DFT results

## protonolysis reaction In(CH₃)₃ + CH₃CH(CH₃)OH → In(CH₃CH(CH₃)O)(CH₃)₂ + CH₄ in the gas phase
ωB97M-V//ωB97X-D3(BJ) results
remark: this method missed its lab check on activation energies
activation enthalpy ΔH‡ at 298 K for the singlet pathway from isolated reactants: 29.5 kJ/mol

## Pd impurity at the fcc-Cu Σ13(431)[1̄11] STGB, one segregated atom for every 0.98 nm² of boundary
DFT-r2SCAN results
remark: this method missed its lab check
impurity segregation energy from substitutional solution in bulk copper, energetically most favourable site (negative if bound): -0.33 eV